Simulation summary

1. AlGaIn₂O₆ (No. 187), Al_In⁰ defect, 30-atom cell: HSE06@PBE computed maximum gap around the Fermi energy 3.095 eV, computed energy gap between occupied and unoccupied states 3.095 eV
2. WMo2ReS8, sheet: PBE (remark: doubtful) electronic DOS in a window of about ±0.4 eV centered on the Fermi energy 0.357 states/eV per atom
3. MnNaO₂ (No. 13), V_Mn⁰ defect, 32-atom cell, from the pure elements: PBE formation energy E_f 3.7 eV
4. NbH (No. 139): PBE computed electronic band gap 0.0 eV
5. HgPBr (Cm): LDA electronic DOS in a window of about ±0.2 eV centered on the Fermi energy 0.133 states/eV per atom
6. LuLaO₃, film, in (112̄0) orientation,, about 8 Å thick (on the ordered crystal's own axes): PBE EA 1.4 eV
7. Cs₂SiCl₂F₄ (No. 139): r²SCAN+rVV10 computed electronic band gap 6.1 eV
8. PdTeSe (No. 198): PBEsol atomic volume 21 Å3/atom